PbTe (space group P63/mmc), +2.4% biaxial strain in the (11-20) plane by LC-ωPBE+SOC -> computed direct band gap 3.287 eV, elastic strain energy 9.197 meV atom⁻¹, mean in-plane stress (negative in compression) 1.814 GPa [measured: unstrained PbTe (rocksalt, Fm-3m): smallest direct gap = 0.32 eV (300 K, direct)]
NaCaLuH6 (space group P-6), pressure: 10 GPa by HSE06 -> relative volume change -13.94 %
scheelite-type LuVO4 (space group I4_1/a), shear strain of +3% between the [100] and [001] directions by PBEsol -> elastic strain energy 1.843 meV atom⁻¹, shearing stress 1.756 GPa
Mo3W (space group Pm-3n) by PBEsol -> electron-phonon interaction constant lambda 0.396, 300 K electron mean free path 6.509 nm
Mg4HgO5 (space group I4/m) by r²SCAN -> formation enthalpy -2.32 eV/atom
FeMnPt3Ni4 (space group Imm2) by PBEsol -> B_0 219 GPa
HfCrPt4 (space group Pmmm) by PET-OMat-S (machine-learned potential) (remark: not the ground state) -> lowest zone-center optical phonon frequency (negative if imaginary) 56.87 cm⁻¹
NbSi2 (space group Cmcm), under biaxial strain of +2.4% in the (001) plane, other dimensions fixed by HSE06 -> computed E_g 0.00 eV [measured: unstrained NbSi2 (phase not stated): band gap = 0 eV (metallic, no gap)]
PdGa (space group Pnma), with the lattice vectors of PdSn by PBEsol -> average DOS within approximately ±0.2 eV of the Fermi level 0.476 states/eV per atom
Mg4STe3 (space group R3m) by r²SCAN -> ρ 3.453 g/cm³, mean nearest-neighbor separation 2.661 angstrom, cell parameter a 4.423 angstrom, lattice parameter c 43.61 angstrom, average distance from the Mg site to its 4 nearest neighbors 2.719 angstrom
ZrTe (space group P-6m2), +1.6% biaxial strain in the (10-10) plane by r²SCAN (remark: without LO-TO splitting) -> ω_max(Γ) 197 cm⁻¹
BaZnAuGa2 (space group Imm2) by PET-OMat-S (machine-learned potential) -> formation enthalpy -0.48 eV/atom